Ti2VMo5 in I4/mmm, Nb substituting for V, 1 in 4 by r2SCAN meta-GGA → energy of substitution -0.10 eV
RbYbO2 in R-3m, S substituting for O, 1 in 14 by r2SCAN meta-GGA (remark: doubtful) → energy of substitution 2.32 eV
InYb2Ge2 in #127, substitutional Cd impurity at the In site, site fraction 1/6 by HSE06 hybrid DFT (remark: doubtful: it includes the strain energy of another functional's geometry) → energy of substitution 0.21 eV
TiPd6In in P4/mmm, Mn substituting for Ti, 1 in 4 by DFT (PBEsol) → energy of substitution 2.38 eV
MgSiPAs in I212121, Sb substituting for As, 1 in 10 by SevenNet-0 (machine-learned potential) → energy of substitution 0.70 eV
NiCu2Al in P4/mmm, Hg substituting for Al, 1 in 8 by OFR2 (remark: doubtful: it includes the strain energy of another functional's geometry) → energy of substitution 1.81 eV
GaAg3Ca3 in #2, substitutional Hg impurity at the Ga site, site fraction 1/4 by HSE06 hybrid DFT → energy of substitution -0.04 eV
Sn2SrCs2S4 in #12, substitutional In impurity at the Sn site, site fraction 1/6 by r²SCAN+SOC (remark: doubtful: it includes the strain energy of another functional's geometry) → energy of substitution -0.10 eV
U3As4 in I-43d, Y substituting for U, 1 in 12 by HSE06 hybrid DFT (remark: doubtful: it includes the strain energy of another functional's geometry) → energy of substitution -1.82 eV
CsCl-type cobalt monosilicide in #221, substitutional Cd impurity at the Co site, site fraction 1/16 by DFT (PBEsol) → energy of substitution 4.66 eV
CaRh3Ga2 in P6/mmm, Pb substituting for Ga, 1 in 12 by r²SCAN+SOC (remark: doubtful: it includes the strain energy of another functional's geometry) → energy of substitution 1.61 eV
In8N3P2As3 in #6, substitutional S impurity at the P site (site 2 of 2), site fraction 1/4 by PET-MAD-S 1.6 (machine-learned potential) → energy of substitution -1.07 eV
Sc3Te4 in #55, substitutional I impurity at the Te site (4-fold site), site fraction 1/16 by DFT-LDA (remark: doubtful: it includes the strain energy of another functional's geometry) → energy of substitution -0.27 eV
V2Te in #129, substitutional S impurity at the Te site, site fraction 1/8 by r²SCAN+D3(BJ) → energy of substitution -1.66 eV
ordered Hf0.75Ti0.25SeTe in #156, substitutional Ta impurity at the Hf site (next to 3 Se and 3 Te), site fraction 1/9 by r²SCAN+D3(BJ)-ATM → energy of substitution 2.11 eV
BiMgO3 in #146, substitutional Ca impurity at the Mg site (site 1 of 2), site fraction 1/8 by r²SCAN+D3(BJ)-ATM → energy of substitution -1.15 eV